* TcPt8 in I4/mmm: DFT (r2SCAN) elongation of the equilibrium crystal shape 1.09, particle flatness (Wulff model) 1, percentage of total facet area from the dominant form in the equilibrium morphology 49.8 %, weighted surface energy of the Wulff shape 1.87 J m⁻², nanoparticle formation energy (size 5 nm) 0.150 eV/atom, Wadell sphericity of the Wulff polyhedron 0.94
* Cd4Te3S in P-4m2, #115: r2SCAN+rVV10 elongation of the equilibrium crystal shape 1, particle flatness (Wulff model) 1.03, percentage of total facet area from the dominant form in the equilibrium morphology 63 %, weighted surface energy of the Wulff shape 0.39 J m⁻², nanoparticle formation energy (size 5 nm) -0.459 eV/atom, Wadell sphericity of the Wulff polyhedron 0.92
* WRu2(001) surface in I41/amd, #141: the study of adsorption in the RPA (on RPBE's orbitals and structures) RPA site-preference energy of CO (top minus best other site) 0.62 eV
* K3BiO4 in P-1, (01-1) surface: band alignment in G0W0 (on r2SCAN's bands) (remark: about 0.6 eV more on a face of like energy) IP (G0W0) 5.42 eV, G0W0 electron affinity 1.67 eV, hole driving force for water oxidation (G0W0, pH 7) 0.17 eV, limiting driving force for water splitting at pH 7 on the most stable surface (G0W0) 0.17 eV